At the optB86b-vdW+SOC level, Fe3Co4Ga in P4/mmm shows a density of states within about 0.2 eV of the Fermi level of 0.568 states/eV per atom, a largest spin moment on one atom of 2.767 μB and a largest orbital moment on one atom, in size of 0.063 μB.
At the DFT-LDA level, ScPdSn in F-43m shows an elastic constant C44 of 33.77 GPa, a Poisson's ratio (Hill average) of 0.357, a longitudinal speed of sound in a polycrystal of 4.717 km/s, a transverse speed of sound in a polycrystal of 2.226 km/s and an elastic Debye temperature of 272.8 K.
According to DFT (PBEsol), LaLuNb2O8 in I-4 has a highest zone-centre vibration of the computed cell of 788.4 cm⁻¹.
According to r2SCAN meta-GGA, Fe3PtMn2 in Cmmm (lattice fixed to that of Fe3PtPd2) has a lowest optical phonon at the zone centre (negative if imaginary) of 115.0 cm⁻¹.
According to DFT (PBEsol), SrPb4SeS4 in Imm2 (remark: doubtful) has a static permittivity of 88.
At the MACE-MPA-0 (machine-learned potential) level, Ca6HfSe2S6 in Fm-3m shows an energy of mixing from Ca6HfS8 and Ca6HfSe8 in the Fm-3m structure of 6.555 meV/atom, a Poisson's ratio (Hill average) of 0.236, a longitudinal speed of sound in a polycrystal of 5.237 km/s, a transverse speed of sound in a polycrystal of 3.079 km/s and an elastic Debye temperature of 345.1 K.
According to HSE06 hybrid DFT, SrAgNiZn in R3m has a theoretical band gap of 0.0 eV.
At the rVV10 level, BiSb3S4Te2 in Cm shows a volume of 28 Å³/atom.